{"compound": "Fe2MnNi9", "space_group": "P-3m1", "method": "PBEsol", "formation energy per atom [eV/atom]": -0.09}
{"compound": "AlGaO6Sc2", "space_group": "P-6m2", "method": "HSE06", "calculated energy gap [eV]": 5.01}
{"compound": "ordered Sn0.375Si0.125Ge0.5", "space_group": "Cm", "system": "(001) plane strained biaxially by -0.5%", "method": "PBE", "largest Sn–ligand distance in the first coordination shell [Å]": 2.802, "strain along the (001) plane normal [%]": 0.339}
{"compound": "ordered CdS0.5Se0.5", "space_group": "P4/nmm", "method": "r²SCAN+rVV10", "formation energy per atom [eV/atom]": -0.72}
{"compound": "Ga2Ni15Tm2", "space_group": "R-3m", "method": "PBE", "cell volume per atom [A^3/atom]": 12.7}
{"compound": "Cd3Hg3Se8Zn2", "space_group": "Cmm2", "method": "Stillinger-Weber (force field)", "bulk modulus B [GPa]": 56}
{"compound": "antiperovskite InLa3N", "system": "external pressure of 1 GPa", "method": "PET-MAD-S 1.6 (machine-learned potential)", "lowest zone-center optical phonon frequency (negative if imaginary) [cm⁻¹]": 50.31}
{"compound": "MoS3Se3W2", "system": "two-dimensional (2D) nanosheet, uniaxial strain of +1.2% in the sheet plane, transverse to the shortest primitive vector", "method": "HSE06@PBE", "calculated lowest direct bandgap [eV]": 2.278}
{"compound": "CoCuLa2Sb4", "space_group": "P-4m2", "system": "(001) plane strained biaxially by -1.5%", "method": "WC", "remark": "doubtful", "net magnetic moment μ [μ_B/atom]": 0.15}
{"compound": "Cu2In2S3Se", "space_group": "C2", "method": "PET-OMAD-S+D3(BJ) (machine-learned potential)", "formation energy per atom [eV/atom]": -0.49}
{"compound": "ordered MoS1.5Se0.5", "system": "two-dimensional (2D) nanosheet, strained +2% along both in-plane axes", "method": "Stillinger-Weber (force field)", "strain energy [meV atom⁻¹]": 8.895, "average in-plane stress σ_2D (+ tensile, − compressive) [N/m]": 2.334}
{"compound": "ordered Ge0.875Si0.125", "space_group": "Amm2", "system": "+4.5% [001]/[100] shear strain", "method": "r2SCAN", "remark": "without LO-TO splitting", "highest-frequency Γ mode without LO–TO splitting [cm⁻¹]": 400}
{"compound": "Ga4N7Y3", "space_group": "C2/m", "method": "PBEsol", "remark": "doubtful", "electron effective mass [m₀]": 0.21}
{"compound": "BaAl2ZrO6", "space_group": "P21/m", "method": "HSE03", "calculated energy gap [eV]": 3.49}
{"compound": "AlAsBiP", "space_group": "Pmm2", "method": "PBE", "cell volume per atom [A^3/atom]": 28.1}
{"compound": "CuGa2N4Sn", "space_group": "P-6m2", "method": "PBE+D3", "calculated energy gap [eV]": 0.00}